Calculated properties

## tantalum hafnium zirconium silicide (Ta₃Hf₄ZrSi₈) (Pmm2, No. 25)
DFT (PBEsol) results
average DOS within approximately ±0.4 eV of the Fermi level: 0.525 states/eV per atom

## TaNb2N3 (P-6m2)
r2SCAN meta-GGA results
lattice parameter along the a axis: 2.949 angstrom
c-axis lattice parameter: 8.645 angstrom
ρ_calc: 10.43 g/cm3
mean nearest-neighbour distance: 2.227 angstrom
shortest N–neighbor distance in the first coordination shell: 2.225 angstrom
longest N bond length in the first coordination shell: 2.237 angstrom

## antifluorite Li₂Te, +2.25% uniaxial strain along [001], other dimensions held
DFT (PBE) results
mean nearest-neighbour distance: 2.842 angstrom
shortest Li–neighbor distance in the first coordination shell: 2.842 angstrom
longest Li bond length in the first coordination shell: 2.842 angstrom

## gold chloride (AuCl) (P6₃/mmc, No. 194)
DFT (PBE) results
remark: doubtful
lowest optical-branch frequency at the BZ center (negative for an imaginary mode): -93.19 1/cm

## lithium cadmium zinc fluoride (Li₂CdZnF₆) (R3, No. 146), -1.5% biaxial strain in the (11-20) plane
DFT (PBEsol) results
me*: 0.53 mₑ

## K₂TaSbO₆ (Fm3̄m, No. 225)
DFT (PBE) results
Voigt–Reuss–Hill shear modulus: 113.6 GPa
modulus of elasticity (Hill average): 273.7 GPa
elastic tensor component C11: 344.1 GPa
elastic tensor component C12: 59.60 GPa
elastic tensor component C44: 97.70 GPa

## CuSe₂O₅ (C2/c, No. 15), +1.5% biaxial strain in the (010) plane
r²SCAN+D3(BJ) results
remark: not the ground state; doubtful
net magnetization: 0.12 Bohr magnetons per atom

## intermetallic Ru₂NiAl (Fm3̄m, No. 225)
SevenNet-l3i5 (machine-learned potential) results
remark: without LO-TO splitting
highest-frequency Γ mode without LO–TO splitting: 274 1/cm

## indium chloride (In₅Cl₉) (R3̄c, No. 167), +2.4% biaxial strain in the (0001) plane
DFT (PBEsol) results
me*: 0.61 mₑ

## Al3PAs2 (I-4m2)
PET-MAD-S 1.6 (machine-learned potential) results
formation energy from the elements: -0.65 eV atom⁻¹

## lead selenide (PbSe), nanosheet, -1% uniaxial strain in its plane, at right angles to a shortest lattice vector
DFT-LDA results
CBM depth below vacuum: 3.53 eV

## L12-ordered NiPd₃
PET-OMat-S (machine-learned potential) results
Voigt–Reuss–Hill shear modulus: 54.14 GPa
modulus of elasticity (Hill average): 145.8 GPa
elastic tensor component C11: 197.2 GPa
elastic tensor component C12: 139.1 GPa
elastic tensor component C44: 82.07 GPa
Poisson's ratio from the Hill-averaged bulk and shear moduli: 0.347